First-principles data

An O atom (neighbours Zn at 1.91 Å (which has 4 O), Ga at 1.92 Å (5 O), Zn at 2.00 Å (4 O), Ga at 2.09 Å (4 O); 2.44 Å from the defect) at interstitial H (charge -1; as H on metal; nearest metals Ga at 1.6 Å, Zn at 2.0 Å, Ga at 2.6 Å, Zn at 3.1 Å and In at 3.2 Å) in amorphous InGaZnO4 of low density (5.53 g/cm³) was studied in LAK ΔSCF on r²SCAN geometries (remark: not checked against measurements; a learned potential made the glass; usually not the lowest form at this charge; without the cell's charged background, about 0.2 eV higher per unit of positive charge), where its oxygen 1s core-level binding energy minus its mean value in the film without defects equals -0.33 eV.